a free-standing (001) film of 6 cation layers cut from monoclinic (P21/c) HfO2, 2×1 cell, bare, doped with 1 Zr for Hf per 53 Å² cell, dopants in the outermost cation layer by PBEsol on r2SCAN+rVV10 geometries (remark: not checked against measurements) -> solution energy (taking up monoclinic ZrO2 and giving off monoclinic HfO2) -0.154 eV per Zr, change on doping in the vacuum-level step (face near the dopants minus far face) -0.07 eV